Relaxed structures from a DFT study of interstitial Cu at the B core of the 30° Shockley partial in BP (F-43m)

They can include metastable forms and reference structures, such as a clean host or a free molecule. Learned potentials proposed many of the starting structures, and made any amorphous part.

Carriers that the clean core traps (288 B and 288 P atoms, charge +2), relaxed in r2SCAN:
576
Lattice="17.1489 -15.7539 0.7958 16.2748 15.7539 -0.6512 0 0 12.8304" pbc="T T T"
P 10.003 7.538 -0.248
B 11.874 8.187 -0.157
B 22.995 8.188 -0.198
P 13.767 4.91 -0.104
P 19.334 4.91 -0.085
B 15.622 5.56 -0.084
B 21.173 5.57 -0.127
P 15.605 7.527 -0.097
P 21.154 7.525 -0.137
B 17.459 8.176 -0.094
P 17.465 10.141 -0.072
P 11.892 10.165 -0.138
B 13.766 10.806 -0.081
B 19.316 10.79 -0.091
P 17.542 2.289 -0.014
B 13.815 2.943 -0.048
B 19.378 2.948 -0.04
P 13.816 12.775 -0.015
P 19.341 12.754 -0.038
B 15.687 13.431 0.006
P 10.332 -0.366 0.145
P 15.79 -0.332 0.086
B 12.125 0.314 0.075
B 17.621 0.324 0.067
B 10.366 -2.344 0.242
B 21.471 -2.282 0.214
P 23.419 -5.55 0.361
B 8.578 -5.027 0.377
B 25.289 -4.867 0.45
P 8.578 -3.115 0.373
P 25.293 -2.863 0.407
P 6.718 -5.63 0.467
B 4.904 -2.347 0.57
B 27.209 -2.255 0.726
P 4.958 -0.352 0.702
B 3.175 0.334 0.784
P 32.967 -0.336 0.923
B 31.15 0.335 0.97
P 3.364 2.311 0.959
B 5.263 2.953 1.032
P 27.367 -0.287 1.09
P 5.305 4.923 1.103
B 27.602 3.021 1.23
P 27.621 4.963 1.261
B 7.186 5.552 1.257
B 9.068 8.211 1.323
P 9.142 2.241 1.43
P 25.77 2.392 1.413
P 10.959 4.902 1.423
B 23.936 5.606 1.374
P 23.923 7.547 1.38
B 10.999 2.929 1.489
B 22.144 2.965 1.504
P 16.557 4.907 1.53
P 22.106 4.924 1.465
B 12.821 5.561 1.481
B 18.404 5.56 1.519
P 12.811 7.533 1.462
P 18.384 7.521 1.507
B 14.674 8.181 1.502
B 20.23 8.173 1.478
P 20.23 10.128 1.495
P 14.687 10.151 1.525
B 16.548 10.8 1.54
P 7.672 -0.541 1.596
B 20.407 0.331 1.643
P 14.76 2.288 1.581
P 20.317 2.296 1.565
B 16.604 2.943 1.578
P 16.591 12.768 1.601
B 18.446 13.425 1.591
B 16.824 -12.772 1.746
P 13.023 -0.342 1.713
P 18.575 -0.329 1.674
P 24.077 -0.278 1.667
B 9.382 0.292 1.715
B 14.854 0.323 1.682
P 14.97 -13.434 1.758
P 16.87 -10.806 1.809
B 18.73 -10.154 1.825
P 18.747 -8.185 1.85
B 15.037 -7.531 1.845
P 15.021 -5.569 1.834
B 16.867 -4.914 1.824
P 11.287 -2.979 1.849
P 16.822 -2.95 1.777
B 13.112 -2.306 1.789
B 18.667 -2.294 1.775
B 13.188 -10.142 1.856
P 13.192 -8.186 1.874
B 20.609 -7.536 1.89
P 20.602 -5.564 1.873
B 11.32 -4.939 1.887
B 22.463 -4.903 1.932
P 22.431 -2.93 1.865
B 24.284 -2.235 1.923
P 24.352 -8.211 2.03
B 9.499 -7.565 1.969
P 9.49 -5.622 1.974
B 7.648 -2.437 1.963
B 25.763 0.533 1.99
P 26.232 -5.551 2.096
B 5.798 -4.982 2.093
P 5.809 -3.037 2.125
B 28.114 -4.923 2.25
P 28.155 -2.949 2.321
B 6.027 0.297 2.276
B 30.054 -2.314 2.39
P 2.268 -0.341 2.37
B 0.45 0.333 2.417
P 30.244 -0.335 2.557
B 28.463 0.336 2.639
P 6.213 2.26 2.628
P 28.515 2.33 2.782
B 8.13 2.868 2.941
P 8.131 4.871 2.904
B 26.701 5.614 2.884
B 24.843 3.112 2.979
P 24.841 5.012 2.973
B 10.003 5.548 2.992
P 10.003 7.539 2.96
B 23.001 8.18 3.01
P 11.957 2.277 3.14
P 23.057 2.331 3.114
P 13.765 4.908 3.104
P 19.338 4.909 3.122
B 15.62 5.56 3.124
B 21.179 5.568 3.08
P 15.605 7.527 3.11
P 21.157 7.524 3.07
B 11.874 8.189 3.052
B 17.459 8.177 3.113
P 17.469 10.143 3.134
P 11.89 10.168 3.072
B 13.763 10.807 3.13
B 19.321 10.794 3.116
B 23.093 0.352 3.219
P 17.548 2.289 3.192
B 13.81 2.941 3.161
B 19.384 2.946 3.167
P 13.81 12.777 3.199
P 19.357 12.759 3.167
B 15.68 13.431 3.219
P 17.728 -13.436 3.342
P 15.806 -0.331 3.29
P 21.305 -0.318 3.282
B 12.066 0.314 3.304
B 17.639 0.324 3.27
B 14.074 -12.763 3.385
B 19.599 -12.775 3.364
P 14.104 -10.801 3.441
P 19.652 -10.809 3.431
B 15.952 -10.149 3.422
P 15.963 -8.184 3.445
B 17.816 -7.532 3.449
P 17.802 -5.566 3.437
B 14.091 -4.92 3.438
P 14.049 -2.958 3.395
P 19.613 -2.949 3.403
B 15.884 -2.297 3.37
B 21.459 -2.282 3.424
P 10.231 -0.373 3.375
B 21.525 -10.165 3.49
P 10.427 -8.202 3.549
P 21.546 -8.189 3.51
B 12.267 -7.538 3.489
P 12.253 -5.583 3.48
B 19.656 -4.914 3.458
B 10.351 -2.33 3.454
B 23.416 -7.538 3.601
P 23.421 -5.55 3.568
B 8.553 -4.963 3.591
P 8.539 -3.001 3.589
P 25.306 -2.876 3.608
P 6.716 -5.625 3.675
B 25.294 -4.872 3.655
B 4.937 -2.35 3.775
B 27.233 -2.268 3.917
P 5.078 -0.371 3.883
B 25.799 0.528 3.878
B 3.248 0.324 3.963
P 27.478 -0.301 4.191
P 32.944 -0.336 4.152
B 31.122 0.335 4.203
P 3.377 2.305 4.158
B 5.271 2.944 4.228
P 5.309 4.919 4.305
B 27.616 3.026 4.408
P 25.794 2.386 4.48
P 27.626 4.966 4.46
B 7.189 5.55 4.462
B 9.067 8.212 4.532
P 9.116 2.232 4.646
P 10.954 4.897 4.632
B 23.935 5.607 4.607
P 23.923 7.548 4.604
B 10.987 2.921 4.699
B 22.139 2.966 4.723
P 16.558 4.907 4.736
P 22.103 4.925 4.681
B 12.819 5.557 4.689
B 18.404 5.559 4.725
P 12.81 7.531 4.669
P 18.384 7.521 4.713
B 14.674 8.179 4.709
B 20.229 8.171 4.685
P 14.689 10.148 4.731
P 20.227 10.126 4.704
B 16.55 10.799 4.746
P 24.181 -0.273 4.765
P 14.763 2.288 4.785
P 20.313 2.295 4.781
B 16.606 2.943 4.783
P 16.595 12.767 4.804
B 18.452 13.425 4.793
P 13.04 -0.341 4.901
P 18.564 -0.33 4.898
B 14.865 0.323 4.876
B 20.39 0.33 4.873
P 14.964 -13.434 4.973
B 16.82 -12.771 4.959
P 16.868 -10.805 5.019
B 18.728 -10.152 5.034
P 15.021 -5.569 5.043
B 16.866 -4.915 5.033
P 11.291 -2.98 5.048
P 16.821 -2.95 4.987
B 13.115 -2.306 4.991
B 18.664 -2.295 4.986
B 9.274 0.281 4.985
B 13.191 -10.139 5.06
P 13.193 -8.184 5.082
P 18.747 -8.184 5.058
B 15.037 -7.53 5.053
B 20.61 -7.533 5.099
P 20.605 -5.56 5.08
B 11.322 -4.94 5.088
B 22.469 -4.898 5.138
P 22.442 -2.921 5.068
B 24.307 -2.228 5.113
P 24.353 -8.211 5.237
B 9.499 -7.566 5.165
P 9.491 -5.624 5.163
P 26.229 -5.549 5.306
B 5.793 -4.987 5.305
B 7.622 -2.43 5.261
P 5.796 -3.045 5.351
B 28.109 -4.918 5.462
P 28.145 -2.94 5.537
B 5.912 0.315 5.549
B 30.039 -2.309 5.605
P 2.296 -0.342 5.555
B 0.477 0.333 5.606
P 7.612 -0.537 5.663
P 30.16 -0.325 5.793
P 6.189 2.273 5.85
B 28.313 0.358 5.877
P 28.47 2.336 5.994
P 8.126 4.874 6.114
B 26.706 5.604 6.09
B 8.119 2.877 6.153
B 24.904 2.96 6.178
P 24.873 4.932 6.177
B 10.001 5.548 6.201
P 10.003 7.538 6.167
B 22.995 8.188 6.218
P 11.967 2.278 6.344
P 23.083 2.311 6.315
P 13.767 4.91 6.311
P 19.334 4.91 6.33
B 15.621 5.56 6.331
B 21.172 5.57 6.288
P 15.605 7.527 6.318
P 21.154 7.525 6.278
B 11.874 8.187 6.258
B 17.459 8.176 6.321
P 17.465 10.141 6.343
P 11.892 10.165 6.277
B 13.766 10.806 6.334
B 19.316 10.79 6.324
B 23.227 0.356 6.4
P 17.542 2.289 6.401
B 13.815 2.943 6.367
B 19.378 2.948 6.375
P 13.816 12.775 6.401
P 19.341 12.754 6.377
B 15.688 13.431 6.421
P 17.737 -13.436 6.545
P 15.79 -0.332 6.502
P 21.376 -0.32 6.469
B 12.125 0.314 6.49
B 17.621 0.324 6.482
B 14.052 -12.77 6.596
B 19.607 -12.777 6.566
P 19.655 -10.81 6.635
B 15.948 -10.151 6.631
P 17.804 -5.565 6.644
B 14.087 -4.92 6.646
P 14.044 -2.957 6.603
P 19.618 -2.945 6.609
B 15.879 -2.297 6.578
B 21.471 -2.282 6.629
P 10.332 -0.366 6.56
P 14.096 -10.804 6.65
B 21.527 -10.168 6.695
P 15.962 -8.185 6.653
P 21.547 -8.191 6.716
B 12.265 -7.54 6.697
B 17.815 -7.532 6.657
P 12.248 -5.582 6.688
B 19.659 -4.912 6.665
B 10.366 -2.344 6.657
P 10.422 -8.2 6.756
B 23.417 -7.539 6.808
P 23.419 -5.55 6.777
B 8.578 -5.027 6.793
P 8.578 -3.115 6.788
P 25.293 -2.863 6.823
P 6.718 -5.63 6.882
B 25.289 -4.866 6.865
B 4.904 -2.347 6.985
B 27.209 -2.255 7.142
P 4.958 -0.352 7.117
B 3.175 0.334 7.2
P 32.967 -0.336 7.338
B 31.15 0.335 7.385
P 3.364 2.311 7.374
B 5.263 2.953 7.447
P 27.366 -0.286 7.505
P 5.305 4.923 7.518
B 27.602 3.021 7.645
P 27.621 4.964 7.676
B 7.186 5.552 7.672
B 9.068 8.211 7.739
P 9.142 2.241 7.845
P 25.77 2.391 7.828
P 10.959 4.902 7.838
B 23.936 5.606 7.789
P 23.923 7.547 7.795
B 10.999 2.929 7.904
B 22.143 2.965 7.92
P 16.557 4.907 7.945
P 22.106 4.924 7.88
B 12.822 5.561 7.896
B 18.404 5.56 7.934
P 12.811 7.533 7.878
P 18.384 7.521 7.922
B 14.674 8.181 7.917
B 20.23 8.173 7.893
P 20.23 10.128 7.91
P 14.687 10.151 7.94
P 7.672 -0.541 8.011
P 14.76 2.288 7.996
P 20.317 2.296 7.98
B 16.604 2.943 7.993
B 16.548 10.8 7.955
P 16.591 12.768 8.016
B 18.446 13.425 8.006
P 13.023 -0.342 8.128
P 18.574 -0.329 8.089
P 24.077 -0.278 8.082
B 9.382 0.292 8.131
B 14.854 0.323 8.097
B 20.407 0.331 8.058
P 14.97 -13.434 8.173
B 16.824 -12.772 8.162
P 16.87 -10.806 8.224
B 18.73 -10.154 8.24
P 15.021 -5.569 8.25
B 16.867 -4.914 8.239
P 16.822 -2.95 8.192
B 13.112 -2.306 8.204
B 18.667 -2.295 8.19
B 13.188 -10.142 8.271
P 13.192 -8.186 8.289
P 18.747 -8.185 8.265
B 15.037 -7.531 8.261
B 20.609 -7.536 8.306
P 20.602 -5.564 8.288
B 11.32 -4.939 8.302
B 22.463 -4.903 8.347
P 11.287 -2.979 8.264
P 22.431 -2.93 8.28
B 24.284 -2.235 8.338
P 24.352 -8.21 8.445
B 9.499 -7.565 8.384
P 9.49 -5.622 8.39
B 7.648 -2.437 8.379
B 25.763 0.533 8.405
P 26.232 -5.551 8.511
B 5.798 -4.982 8.508
P 5.809 -3.037 8.54
B 28.114 -4.923 8.665
P 28.155 -2.949 8.736
B 6.027 0.297 8.691
B 30.055 -2.314 8.805
P 2.268 -0.341 8.785
B 0.45 0.333 8.832
P 30.244 -0.335 8.972
P 6.213 2.26 9.043
B 28.463 0.336 9.055
P 28.515 2.33 9.197
P 8.131 4.871 9.319
B 26.701 5.614 9.299
B 8.13 2.868 9.357
B 24.843 3.112 9.394
P 24.842 5.013 9.389
B 10.003 5.548 9.408
P 10.003 7.539 9.375
B 23.001 8.18 9.425
P 23.057 2.331 9.529
P 13.765 4.908 9.519
P 19.338 4.909 9.537
B 15.62 5.56 9.539
B 21.179 5.568 9.495
P 15.605 7.527 9.525
P 21.157 7.524 9.485
B 11.874 8.189 9.467
B 17.459 8.177 9.528
P 17.469 10.143 9.549
P 11.89 10.168 9.487
B 13.763 10.807 9.545
B 19.321 10.793 9.531
B 23.093 0.352 9.634
P 11.957 2.277 9.556
P 17.548 2.289 9.607
B 13.81 2.941 9.576
B 19.384 2.946 9.582
P 13.81 12.777 9.614
P 19.357 12.759 9.582
B 15.68 13.431 9.634
P 15.805 -0.331 9.705
P 21.305 -0.318 9.697
B 12.066 0.314 9.719
B 17.639 0.324 9.685
P 17.728 -13.436 9.757
B 14.074 -12.763 9.8
B 19.6 -12.775 9.779
P 19.652 -10.809 9.846
B 15.952 -10.149 9.837
P 14.049 -2.958 9.81
P 19.612 -2.949 9.818
B 15.884 -2.297 9.785
B 21.459 -2.282 9.84
P 10.231 -0.373 9.79
P 14.104 -10.801 9.857
B 21.525 -10.165 9.905
P 15.963 -8.184 9.861
P 21.546 -8.189 9.925
B 12.267 -7.538 9.904
B 17.816 -7.532 9.865
P 12.253 -5.583 9.895
P 17.802 -5.566 9.852
B 14.091 -4.92 9.853
B 19.656 -4.914 9.873
B 10.351 -2.33 9.869
P 10.427 -8.202 9.964
B 23.416 -7.538 10.016
P 23.421 -5.55 9.984
B 8.553 -4.963 10.006
P 8.539 -3.001 10.004
P 25.306 -2.875 10.024
P 6.716 -5.624 10.091
B 25.294 -4.872 10.07
B 4.938 -2.35 10.19
B 27.234 -2.267 10.332
P 5.078 -0.371 10.298
B 25.798 0.528 10.293
B 3.248 0.324 10.378
P 27.478 -0.301 10.607
P 32.944 -0.336 10.567
B 31.122 0.335 10.619
P 3.377 2.305 10.573
B 5.271 2.944 10.644
P 5.309 4.919 10.72
B 27.616 3.026 10.823
P 25.794 2.386 10.895
P 27.626 4.966 10.875
B 7.189 5.55 10.877
B 9.067 8.212 10.947
P 10.954 4.897 11.047
B 23.935 5.607 11.022
P 23.923 7.548 11.019
P 9.116 2.232 11.062
B 10.987 2.921 11.114
B 22.139 2.967 11.138
P 22.103 4.926 11.096
B 12.819 5.557 11.104
B 18.404 5.559 11.14
P 12.81 7.531 11.085
P 18.384 7.521 11.128
B 14.674 8.179 11.124
B 20.229 8.171 11.1
P 14.689 10.149 11.146
P 20.227 10.126 11.119
P 24.182 -0.272 11.18
P 14.763 2.289 11.2
P 20.313 2.295 11.196
B 16.606 2.943 11.199
P 16.558 4.907 11.151
B 16.55 10.799 11.162
P 16.595 12.767 11.22
B 18.452 13.425 11.208
P 13.04 -0.341 11.316
P 18.564 -0.33 11.313
B 14.865 0.323 11.291
B 20.39 0.33 11.288
P 14.964 -13.434 11.388
B 16.82 -12.771 11.375
P 16.868 -10.805 11.434
B 18.728 -10.152 11.45
B 16.866 -4.915 11.448
P 16.821 -2.95 11.402
B 13.115 -2.306 11.406
B 18.664 -2.295 11.401
B 9.274 0.281 11.4
B 13.191 -10.14 11.475
P 13.193 -8.184 11.497
P 18.747 -8.183 11.473
B 15.038 -7.531 11.469
B 20.61 -7.533 11.514
P 15.021 -5.569 11.458
P 20.605 -5.56 11.495
B 11.322 -4.94 11.504
P 11.291 -2.98 11.463
P 22.442 -2.921 11.483
B 24.307 -2.227 11.529
B 9.499 -7.566 11.581
P 9.491 -5.624 11.578
B 22.469 -4.898 11.553
P 24.353 -8.211 11.652
P 26.229 -5.549 11.721
B 5.793 -4.987 11.72
B 7.622 -2.43 11.676
P 5.796 -3.045 11.766
B 28.109 -4.918 11.877
P 28.145 -2.94 11.953
B 30.039 -2.309 12.02
P 2.297 -0.342 11.971
B 0.477 0.333 12.021
B 5.912 0.315 11.964
P 7.612 -0.537 12.078
P 30.16 -0.325 12.208
B 28.313 0.358 12.292
P 6.189 2.273 12.265
P 28.47 2.335 12.409
P 8.126 4.874 12.529
B 26.706 5.604 12.505
B 8.119 2.877 12.569
B 24.905 2.96 12.593
P 24.873 4.932 12.592
B 10.001 5.548 12.616
P 23.083 2.312 12.73
B 23.227 0.356 12.815
P 11.967 2.278 12.759
P 21.377 -0.32 12.884
P 17.737 -13.436 12.96
B 14.052 -12.77 13.011
B 19.607 -12.777 12.981
B 15.948 -10.151 13.046
P 14.044 -2.957 13.018
P 19.618 -2.945 13.024
B 15.879 -2.297 12.994
P 14.096 -10.804 13.065
P 19.655 -10.81 13.05
B 21.527 -10.168 13.111
P 15.962 -8.185 13.068
P 21.547 -8.191 13.131
B 12.265 -7.54 13.112
B 17.816 -7.532 13.073
P 12.248 -5.582 13.103
P 17.804 -5.565 13.06
B 14.087 -4.92 13.062
B 19.659 -4.912 13.08
P 10.422 -8.2 13.172
B 23.417 -7.539 13.224
